According to B3LYP-D4/C-PCM with no outer waters, Pt(C2H3O2)(H2O)3⁺ (aq) (square planar, singlet, ligand bound by 1 carboxyl O; ligand, in any protonation state: acetate) has a O-H bond length of the most positive H of 0.975 Å, a zero-point energy of 335.8 kJ/mol and a coordination number of Pt of 4.